DFT results

* ordered HgSe0.5Te0.5 (space group Cm): DFT (r2SCAN) calculated density 7.753 g/cm^3, average nearest-neighbor distance ⟨dNN⟩ 2.722 Å, unit-cell edge length a 7.807 Å, unit-cell edge length b 4.512 Å, cell parameter along the c axis 7.391 Å, angle β between the conventional lattice vectors a and c 90.01 deg
* Rh2PbS6 (space group P-31m): DFT (r2SCAN) calculated density 5.759 g/cm^3, average nearest-neighbor distance ⟨dNN⟩ 2.316 Å, unit-cell edge length a 6.751 Å, cell parameter along the c axis 4.423 Å, average of the 6 shortest interatomic distances from the Rh site 2.421 Å
* CuMo2Nb3 (space group Cmmm): DFT (r2SCAN) calculated density 9.084 g/cm^3, average nearest-neighbor distance ⟨dNN⟩ 2.749 Å, unit-cell edge length a 4.569 Å, unit-cell edge length b 13.65 Å, cell parameter along the c axis 6.262 Å, average of the 8 shortest interatomic distances from the Cu site 2.773 Å
* NiCo3W2Si6 (space group R3m): DFT (r2SCAN) calculated density 7.971 g/cm^3, average nearest-neighbor distance ⟨dNN⟩ 2.302 Å, unit-cell edge length a 3.800 Å, cell parameter along the c axis 38.56 Å, average of the 10 shortest interatomic distances from the W site 2.667 Å
* Ti3Co2Ge4 (space group C2/m): DFT-PBEsol calculated density 7.099 g/cm^3, average nearest-neighbor distance ⟨dNN⟩ 2.380 Å, unit-cell edge length a 9.777 Å, unit-cell edge length b 3.863 Å, cell parameter along the c axis 7.364 Å, angle β between the conventional lattice vectors a and c 111.8 deg
* C8H5ClP4 (space group P-1): r²SCAN+D3(BJ) calculated density 1.750 g/cm^3, average nearest-neighbor distance ⟨dNN⟩ 1.340 Å, unit-cell edge length a 4.147 Å, unit-cell edge length b 11.20 Å, cell parameter along the c axis 12.04 Å, average of the 2 shortest interatomic distances from the P site 1.732 Å
* CdPb4Se3Te2 (space group R-3m): hybrid DFT (HSE06) calculated density 7.951 g/cm^3, average nearest-neighbor distance ⟨dNN⟩ 3.067 Å, unit-cell edge length a 4.391 Å, cell parameter along the c axis 53.78 Å, average of the 6 shortest interatomic distances from the Cd site 2.931 Å
* InAl3As4 (space group Fmm2): hybrid DFT (HSE06) calculated density 4.271 g/cm^3, average nearest-neighbor distance ⟨dNN⟩ 2.477 Å
* Ti2As (space group Pnma): DFT (r2SCAN) calculated density 5.913 g/cm^3, average nearest-neighbor distance ⟨dNN⟩ 2.571 Å, unit-cell edge length a 6.628 Å, unit-cell edge length b 3.523 Å, cell parameter along the c axis 8.210 Å, average of the 9 shortest interatomic distances from the As site 2.653 Å
* rock-salt gallium nitride (space group Fm-3m), -1.5% (110) biaxial strain: hybrid DFT (HSE06) calculated density 7.632 g/cm^3, average nearest-neighbor distance ⟨dNN⟩ 2.073 Å, minimum first-shell distance around Ga 2.073 Å, distance from Ga to its farthest first-shell neighbor 2.096 Å, ε⊥ (normal to the (110) plane) 0.725 %; vs experiment: unstrained GaN (hexagonal, P63mc): density 6.1 g/cm³ (293 K)
* LaLuO3 (space group Pm-3m): DFT (r2SCAN) calculated density 7.964 g/cm^3, average nearest-neighbor distance ⟨dNN⟩ 2.288 Å, unit-cell edge length a 4.226 Å, average of the 6 shortest interatomic distances from the Lu site 2.113 Å
* Hf4NbFe5 (space group P4/mmm), spins alternating (100) planes: DFT-PBEsol calculated density 12.36 g/cm^3, average nearest-neighbor distance ⟨dNN⟩ 2.655 Å
* CuCdGe2P3As (space group P1): DFT (r2SCAN) calculated density 4.809 g/cm^3, average nearest-neighbor distance ⟨dNN⟩ 2.337 Å, unit-cell edge length a 5.562 Å, unit-cell edge length b 5.609 Å, cell parameter along the c axis 6.670 Å, average of the 4 shortest interatomic distances from the Cu site 2.303 Å
* Lu2FeO4 (space group I4/mmm): DFT-PBEsol calculated density 9.888 g/cm^3, average nearest-neighbor distance ⟨dNN⟩ 1.989 Å, unit-cell edge length a 3.645 Å, cell parameter along the c axis 11.88 Å, average of the 9 shortest interatomic distances from the Lu site 2.495 Å
* V2TiTa2C5 (space group R3m): DFT-PBEsol calculated density 9.582 g/cm^3, average nearest-neighbor distance ⟨dNN⟩ 2.130 Å, unit-cell edge length a 3.050 Å, cell parameter along the c axis 36.89 Å, average of the 6 shortest interatomic distances from the V site 2.108 Å
* copper(II) tantalate (space group P-421m): DFT (r2SCAN) calculated density 8.391 g/cm^3, average nearest-neighbor distance ⟨dNN⟩ 1.919 Å, unit-cell edge length a 4.688 Å, cell parameter along the c axis 9.389 Å
* Ga4P3F3 (space group Cm): DFT (r2SCAN) calculated density 4.184 g/cm^3, average nearest-neighbor distance ⟨dNN⟩ 2.085 Å, unit-cell edge length a 12.95 Å, unit-cell edge length b 3.934 Å, cell parameter along the c axis 6.682 Å, angle β between the conventional lattice vectors a and c 91.87 deg
* antimony (space group Imma): rev-vdW-DF2 calculated density 6.543 g/cm^3, average nearest-neighbor distance ⟨dNN⟩ 2.917 Å, unit-cell edge length a 4.323 Å, unit-cell edge length b 6.259 Å, cell parameter along the c axis 4.568 Å, average of the 3 shortest interatomic distances from the Sb site 2.994 Å; vs experiment: Sb (hexagonal, R-3m): density 6.69 g/cm³ (293 K)
* Co2Sr2GeSi (space group P4mm): DFT (r2SCAN) calculated density 4.667 g/cm^3, average nearest-neighbor distance ⟨dNN⟩ 2.569 Å, unit-cell edge length a 3.926 Å, cell parameter along the c axis 9.091 Å, average of the 4 shortest interatomic distances from the Co site 2.283 Å
* Al2Ru5 (space group R-3m): DFT-PBEsol calculated density 9.730 g/cm^3, average nearest-neighbor distance ⟨dNN⟩ 2.565 Å, unit-cell edge length a 4.197 Å, cell parameter along the c axis 18.77 Å, mean distance between the Ru site and its first-shell neighbors 2.733 Å
* CoSr2O2ClI (space group I4mm): DFT (r2SCAN) calculated density 4.887 g/cm^3, average nearest-neighbor distance ⟨dNN⟩ 2.470 Å, unit-cell edge length a 4.066 Å, cell parameter along the c axis 17.62 Å, average of the 4 shortest interatomic distances from the Co site 2.035 Å
* Cu2MgCaAs2 (space group P-3m1): DFT (r2SCAN) calculated density 5.222 g/cm^3, average nearest-neighbor distance ⟨dNN⟩ 2.573 Å, unit-cell edge length a 4.118 Å, cell parameter along the c axis 7.389 Å, average of the 3 shortest interatomic distances from the As site 2.395 Å
* WMoN2 (space group R-3m): DFT (r2SCAN) calculated density 12.57 g/cm^3, average nearest-neighbor distance ⟨dNN⟩ 2.170 Å, unit-cell edge length a 3.246 Å, cell parameter along the c axis 13.37 Å, average of the 6 shortest interatomic distances from the W site 2.159 Å
* Sb4Al3P6As (space group R3m): DFT (r2SCAN) calculated density 3.445 g/cm^3, average nearest-neighbor distance ⟨dNN⟩ 2.482 Å, unit-cell edge length a 3.782 Å, cell parameter along the c axis 96.74 Å, average of the 4 shortest interatomic distances from the Sb site 2.893 Å